4H-SnS<sub>2</sub> was studied in r2SCAN and r2SCAN+rVV10, where its highest infrared-active longitudinal optical mode frequency equals 359 cm^-1. Within r2SCAN + SOC, conduction electrons in GaBe<sub>2</sub>CuTe<sub>4</sub> [No. 121] (remark: The undoped crystal's own electrons and holes change the coefficient by 10 μV/K or more up to 10¹⁸ per cm³ at 900 K, and the second set's often at heavier doping and lower temperature too. Those values hang on the gap, and on giving electrons and holes the same relaxation time. r2SCAN usually makes a gap too narrow. HSE06 gives these bands a gap of 1.37 eV) is found to have a maximum PF/τ at 300 K with a Seebeck coefficient of at least 100 μV/K in magnitude of 2.3 ×10¹⁰ W/(m K² s), a maximum PF/τ at 600 K with a Seebeck coefficient of at least 100 μV/K in magnitude of 6.5 ×10¹⁰ W/(m K² s) and a maximum PF/τ at 900 K with a Seebeck coefficient of at least 100 μV/K in magnitude of 22 ×10¹⁰ W/(m K² s). Conduction electrons in Al<sub>6</sub>B<sub>5</sub>O<sub>15</sub>F<sub>3</sub> [No. 176] was studied in HSE06 + SOC, where its maximum PF/τ at 300 K equals 3.1 ×10¹⁰ W/(m K² s), its maximum PF/τ at 600 K equals 7.9 ×10¹⁰ W/(m K² s) and its maximum PF/τ at 900 K equals 12 ×10¹⁰ W/(m K² s). NaCl-type ScP was studied in r2SCAN, where its ħω_max equals 45 meV.